First-principles data

HfSiO4 (space group I41/amd), F on O's site next to Y on Hf's site, charge -1, spin 1/2, about Cs symmetry, nucleus: O with 1 Si at 1.64 Å and 2 Hf at 2.12 to 2.18 Å, 2.88 Å from the atom with the most spin / r2SCAN on HSE06 geometries (remark: this charge is never the stable one; in a test radical the isotropic part was over 25% off the all-electron value) / ¹⁷O isotropic hyperfine coupling constant: -68.5 MHz / ¹⁷O anisotropic HFCC A_aniso (A∥ = A_iso + 2A_aniso): -7.73 MHz
c-Si, germanium substitutional adjacent to a tellurium substitutional (GeSi–TeSi), charge +1, spin 1/2, about C3v symmetry, nucleus: Te with 3 Si at 2.63 to 2.64 Å and 1 Ge at 2.73 Å, part of the defect, 2.73 Å from the atom with the most spin / DD-PBE0 on HSE06 geometries (remark: probably depends on the cell's size; sensitive to the k-mesh; the isotropic part lacks core polarization) / ¹²⁵Te isotropic hyperfine parameter a: -3256 MHz / anisotropic ¹²⁵Te hyperfine constant b (A∥ = a + 2b): 1.20 MHz
one P atom on free-standing monolayer h-BN with a four-atom hole (one N and its three neighbours) whose 6 rim atoms are replaced by O, where it lands / r2SCAN+rVV10 (remark: within the noise) / highest harmonic normal-mode frequency of the guest with all host atoms fixed: 44 cm-1 / 2nd highest harmonic vibrational frequency of the guest (sheet fixed): 36 cm-1 / fixed-sheet ν̃_harm of the 3rd highest guest mode: 20 cm-1
clean, distorted cubic TaN(100) surface, surface N atom (bonded to 4 Ta, and to Zr of the adsorbate; 0.2 Å above the adsorbate-free surface's top heavy atom) beside intact adsorbed Zr(NEtMe)4, surface concentration Γ = 0.65 nm⁻² / r2SCAN+rVV10 (remark: the thin slab distorts; the surface is metastable, as it has a lower form) / shortest N–Ta bond length: 2.10 Å / length of the longest nitrogen–tantalum bond: 2.43 Å / interatomic distance of the N-Zr bond (substrate to adsorbate): 2.09 Å
an extra F atom in amorphous W64B20N16, mean over cells / DFT (r2SCAN) (remark: not checked against measurements; a most stable site has a host atom moved to another place, and a lower one may have been missed; a site's energy may be too low, if the glass itself settled; a cell of the glass isn't fully settled; a learned potential made the glass) / ZPE correction to Es at the most stable site from F2 gas: 0.02 eV
Ba,W-codoped polar orthorhombic Hf0.5Zr0.5O2 (Pca2₁) with 6.25% Ba and 6.25% W on the cation sites, zero external stress, single Hf14Zr14Ba2W2O64 SQS cell, concerted ferroelectric switching via tetragonal geometry / r2SCAN+rVV10 (remark: the tetragonal structure is distorted) / average anion displacement during polarization switching, measured against the cations: 0.477 Å / path-averaged Z* per anion: -1.95 e
gaseous Se(tBu)2, name: bis(tert-butyl)selenium / B2GP-PLYP-D3(BJ)//ωB97X-D3(BJ) (remark: not checked against measurements; the ion is at best metastable) / adiabatic electron affinity for forming the anion as weakly bound fragments: -0.25 eV / negative-ion vertical detachment energy (ion made up of loosely held fragments): 2.07 eV
gaseous Rh(SiH3)(CO), name: carbonyl(silyl)rhodium / binary-encounter-Bethe (BEB) theory on G0W0 levels//ωB97X-D3(BJ) (remark: not checked against measurements) / peak total electron-impact ionisation cross-section: 14.9 Å² / electron kinetic energy at the ionisation cross-section peak (E_peak): 72 eV
amorphous In-Ga-Zn oxide (In:Ga:Zn = 2:3:1), O atom (bonded to 2 In, 1 Ga and 1 Zn; to 2 In and 1 Zn without the defect; 3.14 Å from the defect) at an O vacancy (charge +2; the missing O was bonded to 3 In; nearest metals In at 2.2 Å, In at 2.4 Å, In at 2.7 Å, Ga at 2.8 Å and Zn at 3.3 Å) / DFT (r2SCAN) (remark: not checked against measurements; a learned potential made the glass; without the cell's charged background, about 0.2 eV higher per unit of positive charge; with the core hole its sign may differ) / initial-state O 1s core-level shift (CLS) from the mean O binding energy in the defect-free film: -0.57 eV / O 1s binding energy shift in the initial-state approximation, relative to the same atom without the defect: -0.15 eV
NiAl(110) (clean surface), C atom (bonded to 3 H and N; one of 8 alike) of intact adsorbed Zr(NMe2)4, surface concentration Γ = 1.08 nm⁻² / RPBE ΔSCF on r2SCAN+rVV10 geometries (remark: not checked against measurements) / core-level C 1s binding-energy shift (relative to C bonded to 3 H and N in gaseous Zr(NMe2)4, a mean over 8 such atoms, after adding the adsorbate-free surface's work function): -0.87 eV
gaseous Si(NH2)(NMe2)2, name: amidobis(dimethylamido)silicon / G0W0@ωB97X-D3(BJ)//ωB97X-D3(BJ) (remark: not checked against measurements) / binding energy of occupied level 1 counted down from the HOMO, degenerate levels counted once: 6.6 eV / binding energy of occupied level 2 counted down from the HOMO, degenerate levels counted once: 8.4 eV / binding energy of occupied level 3 counted down from the HOMO, degenerate levels counted once: 8.7 eV / binding energy of occupied level 4 counted down from the HOMO, degenerate levels counted once: 9.3 eV / binding energy of occupied level 5 counted down from the HOMO, degenerate levels counted once: 10.0 eV / binding energy of occupied level 6 counted down from the HOMO, degenerate levels counted once: 10.5 eV
an adatom of Si on free-standing monolayer WSi2N4 / r2SCAN+rVV10 (remark: not checked against measurements) / binding energy of the free neutral atom to the sheet (positive if bound): 0.80 eV
gas-phase formation of CoI(CO)3 and CH3CHCH2 from Co(CH2CHCH2)(CO)3 and HI by protonolysis / PW6B95-D3(BJ)//ωB97X-D3(BJ) (remark: the same calculation in ωB97M-V missed its lab check on transition metals' reaction enthalpies) / molar reaction enthalpy ΔrH at T = 298 K: -104.7 kJ mol⁻¹
bare MgO(100), one impact of a neutral 50 eV Ar atom, incident along the normal, on a line that passes 1.09 Å from O at the top and 1.11 Å from Mg at the top, slab at 0 K, at the moment of the greatest force on the projectile / r2SCAN molecular dynamics (remark: the total energy wasn't well conserved; one trajectory, not a mean) / projectile kinetic energy Ek: 22.53 eV
amorphous LaAlO3, one He atom, at one cell's bottleneck, in a ring of 1 Al, 3 La and 4 O atoms, centred 1.21 Å from the nearest atom of the undisturbed glass, closest contact He to O 2.15 Å / r2SCAN on r2SCAN+rVV10 geometries (remark: not checked against measurements; a learned potential made the glass; bonds of the glass change; the top is approximate, as no saddle converged) / Ea for permeation (highest transition state on the easiest route through the glass vs. the free gas): 1.30 eV / migration barrier from the lowest-energy site to the highest saddle point on the most favorable path through the glass: 1.07 eV
bare Rh(111), C atom (bonded to H, 2 C and Pt) of intact adsorbed Pt(MeCp)Me3, coverage 1.01 per nm² / r2SCAN ΔSCF on r2SCAN+rVV10 geometries (remark: not checked against measurements; partly dissociated, with a bond stretched by over 18%) / core-level C 1s binding-energy shift (relative to C bonded to H, 2 C and Pt in gaseous Pt(MeCp)Me3, 1.43, 1.43 and 2.33 Å from its heavy neighbours, after adding the adsorbate-free surface's work function): -1.43 eV / initial-state part of the C 1s shift (relative to C bonded to H, 2 C and Pt in gaseous Pt(MeCp)Me3, 1.43, 1.43 and 2.33 Å from its heavy neighbours, after adding the adsorbate-free surface's work function): 0.98 eV / final-state (screening) part of the C 1s shift (relative to C bonded to H, 2 C and Pt in gaseous Pt(MeCp)Me3, 1.43, 1.43 and 2.33 Å from its heavy neighbours, after adding the adsorbate-free surface's work function): -2.41 eV
Ge monovacancy in the vicinity of the Si0.5Ge0.5(001)/SiO2 interface with Si0.5Ge0.5 epitaxially strained to Si, 3.3 Å into the Si0.5Ge0.5 from interface 2, site bonded to 2 Ge + 2 Si, EF at the Si0.5Ge0.5 VBM, vs. Ge / hybrid DFT (HSE06) (remark: one site in one model; not checked against measurements) / formation energy of the 0 charge state: 3.63 eV
bare Ge(100) in the p(2×2) buckled-dimer reconstruction, Cl atom (in Cl3Ti; bonded to Ti, and to Ge of the surface) of the adsorbed product of the step TiCl4 → TiCl3* + Cl*, surface concentration Γ = 0.78 nm⁻² / PBEsol ΔSCF on r2SCAN+rVV10 geometries (remark: its lab check passed, but had no case like this; the product may have lower forms) / BE(Cl 2p3/2) relative to E_vac of the surface prior to adsorption (single-line experimental calibration): 203.98 eV
hydroxylated α-Al2O3 (0001) facet with bridge-bonded OH at a surface concentration of 15.3/nm², Ru atom (in a molecule with no bond to the surface; bonded to 7 C) of intact adsorbed tricarbonyl(2,3-dimethylbutadiene)ruthenium, surface concentration Γ = 0.73 nm⁻² / r2SCAN+rVV10 / shortest Ru–C bond length: 1.91 Å / length of the longest ruthenium–carbon bond: 2.22 Å / height above the topmost non-hydrogen atom of the adsorbate-free surface: 4.8 Å
amorphous phase of In-Ga-Zn-O with 1:4:1 cation stoichiometry, O atom (bonded to 3 Ga and 1 Zn; 2.48 Å from the defect) at an O vacancy holding one H (charge +1; as H on metal; the missing O was bonded to 1 In, 1 Ga and 1 Zn; nearest metals Ga at 1.9 Å, In at 2.2 Å, Zn at 2.2 Å, Ga at 3.4 Å and Ga at 3.6 Å) / DFT (r2SCAN) (remark: such values missed their lab check; a learned potential made the glass) / NQCC C_Q for ¹⁷O: -2.09 MHz / electric-field-gradient (EFG) asymmetry η: 0.88
TiTaN2 (space group I41/amd), Pd migration by the vacancy mechanism, an ordered alloy, on N's site, paired with a vacancy of N / PBEsol on r2SCAN geometries (remark: not checked against measurements; activation energies built on it missed their lab check) / diffusion barrier along [010]: 2.98 eV / upper limit on the migration energy for diffusion in all three dimensions: 3.05 eV / peak energy of the highest impurity–vacancy exchange step, measured from the most strongly bound impurity–vacancy pair: 1.78 eV
zinc-blende GaAs (space group F-43m), vacancy of Ga next to interstitial H, in its lowest form at each charge / DFT (r2SCAN) (remark: the spin is unsure) / (-/0) CTL above the VBM: 0.12 eV / pressure derivative of the (0/-1) level position above the valence-band maximum: -9 meV/GPa / pressure coefficient of the (0/-1) transition level relative to the conduction band, as depth below the CBM: 120 meV/GPa
one-electron, one-H⁺ reduction of [WOF4(H2O)] to [WF4(OH)(H2O)] in aqueous solution / r2SCAN-D4/SMD//B3LYP-D4 with no outer waters (remark: the same calculation in ωB97M-V/SMD missed its lab check; the method's mean absolute error on like measurements is 0.26 V) / standard electrode potential vs SHE: -0.89 V
Al(CH3CH(CH2)CH3)(dmap) adsorbed on Al-terminated Ni2Al3(10-11), dmap: 1-dimethylamino-2-propoxide / rev-vdW-DF2 / shortest bond from adsorbate Al to surface Al: 2.55 Å / shortest O-Al distance (adsorbate O, surface Al): 1.92 Å / intra-adsorbate Al–C bond length: 2.00 Å / longest carbon-carbon bond length in the adsorbate: 1.54 Å / intra-adsorbate Al–O bond length: 1.89 Å / intra-adsorbate C–O bond length: 1.45 Å